Computed values

- a-C<sub>66</sub>Si<sub>34</sub> (2.610 g/cc): r2SCAN+rVV10 (remark: a learned potential made the glass) pressure -0.4 GPa
- a-Si<sub>62</sub>H<sub>24</sub>N<sub>7</sub>O<sub>7</sub> (2.115 g/cc): r2SCAN+rVV10 (remark: a learned potential made the glass; the alloy has partly unmixed) pressure 1.3 GPa
- amorphous C76Si14O10 at 2.637 g/cm³: r2SCAN+rVV10 (remark: a learned potential made the glass) pressure 2.2 GPa
- a-C<sub>85</sub>Si<sub>15</sub> (2.808 g/cc): r2SCAN+rVV10 (remark: a learned potential made the glass) pressure 2.3 GPa
- a-N<sub>42</sub>Si<sub>58</sub> (2.467 g/cc): r2SCAN+rVV10 (remark: a learned potential made the glass) pressure -4.6 GPa
- amorphous C64H26B10 at 2.076 g/cm³: r2SCAN+rVV10 (remark: a learned potential made the glass) pressure 5.3 GPa
- amorphous B49C24H17N10 at 2.634 g/cm³: r2SCAN+rVV10 (remark: a learned potential made the glass; the glass is under strong stress) pressure 18.4 GPa
- a-Si<sub>0.37</sub>B<sub>0.18</sub>C<sub>0.05</sub>H<sub>0.4</sub> (2.195 g/cc): r2SCAN+rVV10 (remark: a learned potential made the glass; the alloy has partly unmixed) pressure 8.4 GPa
- a-Si<sub>0.5</sub>N<sub>0.35</sub>H<sub>0.15</sub> (2.273 g/cc): r2SCAN+rVV10 (remark: a learned potential made the glass) pressure -3.3 GPa
- amorphous C62H21Si17 at 2.788 g/cm³: r2SCAN+rVV10 (remark: a learned potential made the glass; the glass is under strong stress) pressure 15.2 GPa
- a-C<sub>72</sub>Si<sub>28</sub> (2.176 g/cc): r2SCAN+rVV10 (remark: a learned potential made the glass) pressure -2.3 GPa
- a-B<sub>67</sub>N<sub>9</sub>Si<sub>24</sub> (2.292 g/cc): r2SCAN+rVV10 (remark: a learned potential made the glass) pressure -4.9 GPa
- a-B<sub>58</sub>C<sub>6</sub>Si<sub>36</sub> (2.074 g/cc): r2SCAN+rVV10 (remark: a learned potential made the glass) pressure -6.1 GPa
- a-Si<sub>0.3</sub>C<sub>0.7</sub> (2.154 g/cc): r2SCAN+rVV10 (remark: a learned potential made the glass) pressure -1.9 GPa
- a-Si<sub>0.65</sub>H<sub>0.35</sub> (2.146 g/cc): r2SCAN+rVV10 (remark: a learned potential made the glass) pressure 5.4 GPa
- amorphous C46H32Si22 at 2.333 g/cm³: r2SCAN+rVV10 (remark: a learned potential made the glass) pressure 2.8 GPa